Q: What does r2SCAN, with a whole hole give for ammonium hexafluorosilicate in Fm3̄m, No. 225?
A: The X-ray absorption cross section at the first maximum of the nitrogen K edge in the full-core-hole approximation is 8.240 Mb, the position of the lowest-energy peak in the nitrogen K-edge X-ray absorption spectrum calculated with a full 1s core hole is 406.6 eV, the first inflection point of the N K-edge with a full core hole is 406.1 eV and the N K-edge XAS energy at maximum intensity, E_max (FCH) is 406.6 eV.

Q: What does r2SCAN, with a whole hole give for CsCl-type ammonium chloride in P4̄3m, No. 215?
A: The X-ray absorption cross section at the first maximum of the nitrogen K edge in the full-core-hole approximation is 7.922 Mb, the position of the lowest-energy peak in the nitrogen K-edge X-ray absorption spectrum calculated with a full 1s core hole is 405.8 eV, the first inflection point of the N K-edge with a full core hole is 405.3 eV and the N K-edge XAS energy at maximum intensity, E_max (FCH) is 405.8 eV.